First-principles data

## Bi2Sb2SeTe5, neutral Te vacancy (next to 2 Bi and 1 Sb) in a sheet, 20-atom cell
DFT (LDA) results
remark: doubtful
E_vac − E_CBM: 4.62 eV

## Sc2O3 in R-3c, (10-11) surface, 8.8 Å film
DFT-PBEsol results
average distance from each atom to its closest neighbor: 1.990 Å
film thickness (nucleus to nucleus): 8.156 Å
shortest nearest-neighbor distance: 1.925 Å

## MoS₂Se₂W in Pm, #6, Ta substituting for Mo (Ta_Mo) (site 2 of 2), 1 in 4
r2SCAN+D3(BJ) results
remark: doubtful
total spin moment per cell: 0.185 μB
largest atomic spin magnetic moment: 0.026 μB

## As₅Ga₂In₃ in I4̄m2, #119, (100)-oriented surface, 4.3 Å film
DFT-PBE results
average distance from each atom to its closest neighbor: 2.534 Å
film thickness (nucleus to nucleus): 2.994 Å
shortest nearest-neighbor distance: 2.428 Å

## Mg₂S₃TeZn₂ in Amm2, #38
DFT-PBEsol results
average electron effective mass: 0.19 m_0

## Ni₃PtSi₄Ti₄ in Pm, #6, neutral Si-site vacancy (V_Si) (site 1 of 4), 24-atom cell
DFT-r2SCAN results
average DOS within approximately ±0.4 eV of the Fermi level: 0.618 states/eV per atom

## MgSb₂Zr in R3̄m, #166
PET-MAD-S 1.6 (machine-learned potential) results
formation enthalpy: -0.54 eV/atom

## Mo₂Ta₂W₃ in Fmm2, #42, Nb substituting for W (Nb_W) (next to 4 Mo and 4 W), 8.33% Nb
WC results
average DOS within approximately ±0.4 eV of the Fermi level: 0.535 states/eV per atom